{"formula": "Hf2Os2Ir4B", "sg": "Imm2, no. 44", "xc": "DFT-r2SCAN", "formation energy from the elements [eV atom⁻¹]": -0.7}
{"formula": "VIBr2", "sg": "P-1, no. 2", "case": "double counting: following, kelvin: 600", "xc": "PBEsol+DMFT at 600 K, paramagnetic", "largest screened local moment along one axis from paramagnetic DMFT [μ_B]": 2.1, "largest unscreened (instantaneous) local moment along one axis within DMFT [μ_B]": 2.38}
{"formula": "Tl2SrO4", "sg": "Fd-3m, no. 227", "case": "pair: Sr Tl", "xc": "a learned potential", "lowest energy to swap two atoms with a machine-learned force field (MLFF-optimized cells, not reoptimized by DFT) [eV]": 0.29, "energy above the parent crystal of the most favorable other chemical ordering, from a machine-learning interatomic potential in cells optimized by it and not by DFT (smallest cells, or any if clearly below the parent) [meV per atom]": 53}
{"formula": "CuBe2AlSe4", "sg": "I-4, no. 82", "xc": "DFT-r2SCAN", "net spin moment [μ_B/atom]": 0.0}